First-principles data

| compound | case | method | remark | result |
|---|---|---|---|---|
| the reaction SiH2I* → SiHI* + H* on Ni-terminated δ-Ni2Si(100) (axes b < a < c) | - | rev-vdW-DF2 | this method missed its lab check; a pose with a barely broken bond is lower | activation barrier from the adsorbed reactant 0.45 eV |
| TiNF* → TiF* + N* on TiN(100) (N/Ti-terminated) | - | rev-vdW-DF2 | this method missed its lab check | activation barrier from the adsorbed reactant 3.02 eV |
| reaction Ti(N(CH3)2)* → Ti* + N(CH3)2* on Si-terminated TiSi(210) (axes b < c < a) | - | rev-vdW-DF2 | this method missed its lab check | activation barrier from the adsorbed reactant 1.15 eV |
| reaction Ru(PhEt)(chd)* → Ru(cyclo[C(CHCH3)CHCHCHCHCH])(chd)* + H* on Ru(0001) precovered with 1.3 PhEt per nm² | 1.59 nm² cell, PhEt: ethylbenzene, chd: 1,3-cyclohexadiene | r2SCAN+rVV10//rev-vdW-DF2 | the same calculation in rev-vdW-DF2 missed its lab check on clean surfaces' barriers | activation barrier from the adsorbed reactant 0.33 eV; energy of the transition state less that on the clean surface, both relative to the gas 0.83 eV |
| *Ta(CH$_3$O)$_3$(NH) → *Ta(CH$_3$OH)(CH$_3$O)$_2$N on ε-TaN(10$\bar{1}$1) (N-terminated) | - | optB88-vdW//rev-vdW-DF2 | the same calculation in rev-vdW-DF2 missed its lab check | activation barrier from the adsorbed reactant 1.28 eV |
| chlorine transfer from adsorbed Al(N(CH$_3$)$_2$)Cl to the Al-terminated Al$_3$Ti(110) surface leaving adsorbed Al(N(CH$_3$)$_2$) | - | RPBE//rev-vdW-DF2 | the top lies below the separated reactants or products | activation barrier from the adsorbed reactant 0.85 eV |
| CH$_3$C(CH$_3$)(O)NC(CH$_3$)N(a) → CH$_3$C(CH$_3$)NC(CH$_3$)N(a) + O(a) on the Cu(111) facet | - | rev-vdW-DF2 | this method missed its lab check | activation barrier from the adsorbed reactant 0.75 eV |
| CH$_3$NH* → CH$_3$* + NH* on the Mo/N-terminated β-Mo$_2$N(001) surface | - | r2SCAN+rVV10//rev-vdW-DF2 | the same calculation in rev-vdW-DF2 missed its lab check | activation barrier from the adsorbed reactant 1.70 eV |
| reaction Al(hfac)(CH3)2* → Al(hfac)(CH3)* + CH3* on Rh(111) | hfac: hexafluoroacetylacetonate | r2SCAN+rVV10//rev-vdW-DF2 | the same calculation in rev-vdW-DF2 missed its lab check; a bond is so stretched that an adsorbate may be little more than its pieces; the barrier may be far too high, as the path may not begin at the reactant's lowest pose; the path may not begin at the reactant's pose; the slab's lower magnetic state isn't used | activation barrier from the adsorbed reactant 0.35 eV |
| bond-breaking step NH$_3$* → NH$_2$* + hydrogen adatom on iridium (111) with a preadsorbed NH density of 5.8 nm⁻² | A = 1.03 nm² | r2SCAN+rVV10//rev-vdW-DF2 | the same calculation in rev-vdW-DF2 missed its lab check on clean surfaces' barriers | activation barrier from the adsorbed reactant 1.11 eV; reverse activation barrier from the separately adsorbed products 0.85 eV; energy of the transition state relative to the gas-phase reactant 0.28 eV; energy of the transition state less that on the clean surface, both relative to the gas 0.35 eV |
| CH$_2$NH* dissociation to CHNH* and H* on NiSi(010) with mixed Ni/Si termination (indexed with b < a < c) | - | optB88-vdW//rev-vdW-DF2 | the same calculation in rev-vdW-DF2 missed its lab check | activation barrier from the adsorbed reactant 1.07 eV; energy of the transition state relative to the gas-phase reactant -1.36 eV |
| SiF$_3$CH$_3$(a) → SiF$_2$CH$_3$(a) + F(a) on the W(110) facet | - | optB88-vdW//rev-vdW-DF2 | the same calculation in rev-vdW-DF2 missed its lab check; DFT didn't follow the whole path | activation barrier from the adsorbed reactant 0.37 eV; energy of the transition state relative to the gas-phase reactant -0.02 eV |
| B2* cracking to 2 atomic B* on a CoSi(100) slab with an Co/Si mixed termination | - | r2SCAN+rVV10//rev-vdW-DF2 | the same calculation in rev-vdW-DF2 missed its lab check; the surface itself rearranges; the saddle has no imaginary mode on a rigid slab; a lower path, on which other bonds change too, may exist; the barrier may be far too high, as the path may not begin at the reactant's lowest pose; the slab's lower magnetic state isn't used | activation barrier from the adsorbed reactant 2.09 eV |
| reaction Mo(N(CH3)2)3* → Mo(N(CH3)2)2* + N(CH3)2* on Mo(110) | - | RPBE//rev-vdW-DF2 | - | activation barrier from the adsorbed reactant 0.50 eV |
| reaction IrCp(CO)2* → Ir(CO)2* + (Cp)* on Al/Ir-terminated IrAl(110) | - | rev-vdW-DF2 | this method missed its lab check; DFT didn't follow the whole path | activation barrier from the adsorbed reactant 0.52 eV; energy of the transition state relative to the gas-phase reactant -2.34 eV |
| the reaction Al(C2H5)I2* → AlI2* + C2H5* on Al-terminated θ-CuAl2(001) | - | rev-vdW-DF2 | this method missed its lab check | activation barrier from the adsorbed reactant 0.68 eV; energy of the transition state relative to the gas-phase reactant -1.32 eV |